Simulation summary

At the ωB97M-V//ωB97X-D3(BJ) level, the process GeFCl₂(g) + e⁻ → GeFCl(g) + Cl⁺(g) + 2e⁻ (remark: not checked against measurements) shows a thermodynamic threshold energy at 0 K of 14.73 eV.
At the CCSD(T)//ωB97X-D3(BJ) level, dissociative electron capture by Li(OH) in the gas phase to form Li⁻ and OH (remark: not checked against measurements) shows a thermodynamic threshold energy at 0 K of 3.81 eV.
At the CCSD(T)//ωB97X-D3(BJ) level, the reaction SiFClI(g) + e⁻ → SiFI⁺(g) + Cl(g) + 2e⁻ (remark: not checked against measurements) shows a thermodynamic threshold energy at 0 K of 12.22 eV.
According to r2SCAN-D4//ωB97X-D3(BJ), the gas-phase ion-pair formation e⁻ + AlMe(vinyl) → AlMe⁺ + C2H3⁻ + e⁻ (remark: not checked against measurements) has a thermodynamic threshold energy at 0 K of 9.44 eV.
At the PBE0-D3(BJ)//ωB97X-D3(BJ) level, the gas-phase dissociative ionization e⁻ + SiH2=NH → SiH2N⁺ (rearranged) + H + 2 e⁻ (parent molecule: silanimine) (remark: not checked against measurements) shows a thermodynamic threshold energy at 0 K of 11.74 eV.
According to ωB97M-V//ωB97X-D3(BJ), the gas-phase dissociative electron attachment e⁻ + Cu(acac)(C2H4) → Cu(C2H4) + acac⁻ (acac: acetylacetonato) (remark: not checked against measurements) has a thermodynamic threshold energy at 0 K of 1.97 eV.
At the r2SCAN-D4//ωB97X-D3(BJ) level, the gas-phase ion-pair formation e⁻ + Rh(thd)(CO) → Rh(thd)⁻ + CO⁺ + e⁻ (thd: 2,2,6,6-tetramethyl-3,5-heptanedionato) (remark: not checked against measurements; a ground state's spin is unsure) shows a thermodynamic threshold energy at 0 K of 15.71 eV.
At the PBE0-D3(BJ)//ωB97X-D3(BJ) level, the gas-phase ion-pair formation e⁻ + AlH(AsH3) → AlH⁻ + AsH3⁺ + e⁻ (remark: not checked against measurements; the neutral has a lower form) shows a thermodynamic threshold energy at 0 K of 9.65 eV.
At the ωB97M-V//ωB97X-D3(BJ) level, the gas-phase dissociative ionization e⁻ + SnH2Et → SnH2⁺ (as loosely held pieces) + C2H5 + 2 e⁻ (remark: not checked against measurements) shows a thermodynamic threshold energy at 0 K of 9.26 eV.
According to B2GP-PLYP-D3(BJ)//ωB97X-D3(BJ), the gas-phase dissociative ionization e⁻ + TeCl(OiPr) → Te(OiPr)⁺ + Cl + 2 e⁻ (remark: not checked against measurements) has a thermodynamic threshold energy at 0 K of 10.63 eV.
According to ωB97M-V//ωB97X-D3(BJ), the reaction SiBr₃(g) + e⁻ → SiBr₂⁺(g) + Br(g) + 2e⁻ (remark: not checked against measurements) has a thermodynamic threshold energy at 0 K of 11.27 eV.
According to r2SCAN-D4//ωB97X-D3(BJ), the gas-phase ion-pair formation e⁻ + n-C6H14 → nBu⁺ (rearranged) + C2H5⁻ + e⁻ (parent molecule: hexane) (remark: not checked against measurements) has a thermodynamic threshold energy at 0 K of 10.85 eV.
According to B2GP-PLYP-D3(BJ)//ωB97X-D3(BJ), the gas-phase dissociative electron attachment e⁻ + ZnMe(SiCl3) → Zn(SiCl3) + CH3⁻ (remark: not checked against measurements) has a thermodynamic threshold energy at 0 K of 3.01 eV.
At the ωB97M-V//ωB97X-D3(BJ) level, the gas-phase ion-pair formation e⁻ + c-C3F6O → C2F3O⁺ (SMILES F[C]1OC1(F)F) (rearranged) + CF3⁻ + e⁻ (parent molecule: hexafluoropropylene oxide) (remark: not checked against measurements) shows a thermodynamic threshold energy at 0 K of 10.24 eV.
At the PBE0-D3(BJ)//ωB97X-D3(BJ) level, Ni(PF₃)₃⁻ formation through loss of neutral PF₃ in DEA to gaseous Ni(PF₃)₄ (remark: not checked against measurements) shows a thermodynamic threshold energy at 0 K of -0.18 eV.
At the r2SCAN-D4//ωB97X-D3(BJ) level, dissociative electron attachment to gas-phase CClBr₂I yielding CBr₂I⁻ + Cl (remark: not checked against measurements) shows a thermodynamic threshold energy at 0 K of 0.36 eV.
According to r2SCAN-D4//ωB97X-D3(BJ), the process RuCl₂(OH)(g) + e⁻ → RuCl(OH)(g) + Cl⁺(g) + 2e⁻ (remark: not checked against measurements; a ground state's spin is unsure) has a thermodynamic threshold energy at 0 K of 16.05 eV.
According to r2SCAN-D4//ωB97X-D3(BJ), the gas-phase dissociative ionization e⁻ + Nb(NtBu)(NEt2) → Nb(NtBu)⁺ + NEt2 + 2 e⁻ (remark: not checked against measurements; a ground state's spin is unsure) has a thermodynamic threshold energy at 0 K of 9.63 eV.
According to PBE0-D3(BJ)//ωB97X-D3(BJ), the gas-phase reaction of Bi(SH) with a free electron to produce Bi and the SH⁻ anion (remark: not checked against measurements) has a thermodynamic threshold energy at 0 K of 0.16 eV.
According to ωB97M-V//ωB97X-D3(BJ), the gas-phase dissociative electron attachment e⁻ + RhH(CO) → Rh(CO) + H⁻ (remark: not checked against measurements) has a thermodynamic threshold energy at 0 K of 1.88 eV.
At the CCSD(T)//ωB97X-D3(BJ) level, the gas-phase dissociative electron attachment e⁻ + nOctSH → CH3CH2CH2CH2CH2CH2CH2 + CH2SH⁻ (parent molecule: 1-octanethiol) (remark: not checked against measurements) shows a thermodynamic threshold energy at 0 K of 2.99 eV.
At the B2GP-PLYP-D3(BJ)//ωB97X-D3(BJ) level, the gas-phase dissociative ionization e⁻ + Ru(PhEt)(dmbd) → Ru(PhEt) + dmbd⁺ + 2 e⁻ (PhEt: ethylbenzene, dmbd: 2,3-dimethylbutadiene) (remark: not checked against measurements; the double hybrid and the other functionals disagree) shows a thermodynamic threshold energy at 0 K of 12.59 eV.
At the PBE0-D3(BJ)//ωB97X-D3(BJ) level, the gas-phase dissociative ionization e⁻ + tBuCOOH → (CH3)2CC(O)OH + CH3⁺ + 2 e⁻ (parent molecule: pivalic acid) shows a thermodynamic threshold energy at 0 K of 13.11 eV.
According to r2SCAN-D4//ωB97X-D3(BJ), the gas-phase dissociative electron attachment e⁻ + Ru(acac)(CO) → Ru(CO)⁻ + acac (acac: acetylacetonato) (remark: not checked against measurements) has a thermodynamic threshold energy at 0 K of 2.69 eV.
According to PBE0-D3(BJ)//ωB97X-D3(BJ), dissociative electron attachment to gas-phase WSF₂ yielding WF₂⁻ + S (remark: not checked against measurements; a ground state's spin is unsure) has a thermodynamic threshold energy at 0 K of 4.36 eV.
According to B2GP-PLYP-D3(BJ)//ωB97X-D3(BJ), the gas-phase dissociative ionization e⁻ + SiEtF → SiF + C2H5⁺ + 2 e⁻ (remark: not checked against measurements) has a thermodynamic threshold energy at 0 K of 11.03 eV.
At the ωB97M-V//ωB97X-D3(BJ) level, the gas-phase dissociative ionization e⁻ + Al(MeCp)Me → AlMe + MeCp⁺ + 2 e⁻ (remark: not checked against measurements; a ground state's spin is unsure) shows a thermodynamic threshold energy at 0 K of 9.84 eV.
According to ωB97M-V//ωB97X-D3(BJ), the gas-phase ion-pair formation e⁻ + CoCp(CO)(N2) → Co(CO)(N2)⁺ + Cp⁻ + e⁻ (remark: not checked against measurements; a ground state's spin is unsure) has a thermodynamic threshold energy at 0 K of 7.65 eV.
According to ωB97M-V//ωB97X-D3(BJ), the gas-phase ion-pair dissociation e⁻ + Si₂H₆ → Si₂H₅⁺ + H⁻ + e⁻ (remark: not checked against measurements) has a thermodynamic threshold energy at 0 K of 10.53 eV.
According to B2GP-PLYP-D3(BJ)//ωB97X-D3(BJ), the gas-phase dissociative electron attachment e⁻ + TaCl4(OSiH3) → TaCl3(OSiH3) + Cl⁻ (remark: not checked against measurements) has a thermodynamic threshold energy at 0 K of 0.46 eV.
At the CCSD(T)//ωB97X-D3(BJ) level, the reaction RuO₃F(g) + e⁻ → RuO₃⁺(g) + F(g) + 2e⁻ (remark: not checked against measurements; some of this molecule's thresholds have a large triples correction; spin-contaminated) shows a thermodynamic threshold energy at 0 K of 13.73 eV.
At the B2GP-PLYP-D3(BJ)//ωB97X-D3(BJ) level, the gas-phase dissociative ionization e⁻ + GeEt3Cl → GeEt2Cl + C2H5⁺ + 2 e⁻ (remark: not checked against measurements) shows a thermodynamic threshold energy at 0 K of 11.32 eV.